Calculated properties

crystal, space group, method, remark, result
Ag2Cu2Cl5, No. 11, r2SCAN+U+rVV10, -, magnetization M 0.00 μ_B/atom
Eu3Rh4Al12, No. 194, r²SCAN, -, Js 0.77 T; P(EF) 64 %
Hf4O, No. 43, r²SCAN, -, atomic volume 18.3 Å³/atom
SrCd2MnF8, No. 82, r2SCAN+U, -, magnetization M 0.42 μ_B/atom
NaC2N3, No. 14, HSE06, -, calculated Eg^dir 4.79 eV; calculated band gap in the presence of spin-orbit coupling 4.79 eV
HfV4Mn5, No. 123, r²SCAN, -, heat of formation -0.18 eV/atom
Mg2ZrTi, No. 99, r²SCAN, -, product of resistivity and electron mean free path along the least favourable axis 39.3 ×10⁻¹⁶ Ω m²; transport spin polarisation 4 %
Ag2Mn2GeS6, C2/m, r2SCAN shifted to the HSE06 gap, -, calculated onset energy in excess of the band gap Eg 0.26 eV; energy at which direct absorption first reaches 10 per micrometre 1.27 eV; absorption coefficient at 589 nm from direct transitions 17 per μm; η_max of an ideal 0.5 μm thick solar cell (direct transitions only) 22.1 %
Sr(SH)2·2H2O, C2/m, r2SCAN+rVV10 shifted to the HSE06 gap, -, long-wavelength index of refraction 1.76; electronic part of the relative permittivity (εel) 3.10; index of refraction n for 589 nm light 1.80; zero-frequency electronic birefringence Δn(0) 0.055; 589 nm birefringence 0.062; νd 32
Ba2PtSn3, No. 25, r²SCAN, -, average QTAIM charge of Ba 1.31 e; average QTAIM charge of Pt -1.32 e; average QTAIM charge of Sn -0.43 e
Rh5CuIn4, P4/mmm, r²SCAN, -, "4d orbital population per Rh atom (occupied states) 8.5; rhodium 4d band centre (filled states only, Fermi level at zero) -2.35 eV; 3d orbital population per Cu atom (occupied states) 9.7; copper 3d band centre (filled states only, Fermi level at zero) -2.22 eV; 5s orbital population per In atom (occupied states) 1.0; indium 5s band centre (filled states only, Fermi level at zero) -6.87 eV"
Ba2CaV2O8, No. 166, r²SCAN, -, Pugh's ductility index (B/G) 2.64; longitudinal sound velocity vL 5.22 km s⁻¹; shear wave velocity 2.62 km s⁻¹; mean acoustic wave velocity 2.94 km s⁻¹; characteristic Debye temperature Θ 354 K; minimum lattice contribution to the thermal conductivity 0.95 W/m-K
NpAl4, No. 74, r²SCAN, -, average QTAIM charge of Np 0.79 e; average QTAIM charge of Al -0.20 e
BaZnVF7, No. 14, r2SCAN+U, -, Pugh's ductility index (B/G) 2.27; longitudinal sound velocity vL 4.66 km s⁻¹; shear wave velocity 2.45 km s⁻¹; mean acoustic wave velocity 2.74 km s⁻¹; characteristic Debye temperature Θ 346 K; minimum lattice contribution to the thermal conductivity 0.95 W/m-K
MgWPd6, No. 123, r²SCAN, "metallic, and in good metals electrons carry most of the heat", "κe (Wiedemann–Franz, 300 K) 19 W/m-K; Pugh's ductility index (B/G) 2.11; longitudinal sound velocity vL 5.03 km s⁻¹; shear wave velocity 2.71 km s⁻¹; mean acoustic wave velocity 3.03 km s⁻¹; characteristic Debye temperature Θ 365 K; minimum lattice contribution to the thermal conductivity 0.96 W/m-K"
K2PbCd2Te4, C2/m, r2SCAN+rVV10, -, mh* along b 0.35 mₑ; hole effective mass at 2 degrees from the crystallographic c direction 0.54 mₑ; hole mass 2° off the bc-plane normal 16 mₑ
CoNiSi4, No. 166, r²SCAN, -, average Bader volume of Co 13.2 Å³; average Bader volume of Ni 13.5 Å³; average Bader volume of Si 12.3 Å³
Bi4Au3O12, No. 204, r²SCAN, -, interband imaginary permittivity ε″ at 0.5 eV 21; interband imaginary permittivity ε″ at 0.75 eV 14; interband imaginary permittivity ε″ at 1 eV 5.6; interband imaginary permittivity ε″ at 1.25 eV 2.8; interband imaginary permittivity ε″ at 1.5 eV 3.5; interband imaginary permittivity ε″ at 2 eV 2.8
HfIrPtZn, F-43m, r²SCAN, -, NN Hf–Ir separation 2.74 Å; NN Hf–Pt separation 2.74 Å; NN Ir–Zn separation 2.74 Å
Y8Sb3Te4, No. 12, r2SCAN+rVV10, -, average Bader volume of Y 20.0 Å³; average Bader volume of Sb 42.8 Å³; average Bader volume of Te 41.0 Å³
NbMn4Ga, No. 216, r²SCAN, -, Mn–Mn nearest-neighbor distance 2.40 Å; NN Mn–Ga separation 2.84 Å; NN Nb–Mn separation 2.85 Å
Na4Sc3NpSe8, R-3m, r²SCAN, -, convex hull distance ΔE_hull 18 meV/atom; E_coh per atom 4.37 eV/atom; density ρ 4.72 g/cm³; formation enthalpy with spin-orbit coupling -1.797 eV/atom
Rb3Y2PaS6, No. 12, r2SCAN+rVV10, -, NN Pa–S separation 2.78 Å; NN Y–S separation 2.78 Å; NN Rb–S separation 3.29 Å
Mg6AuGa2, No. 189, r²SCAN, -, bulk modulus K 56 GPa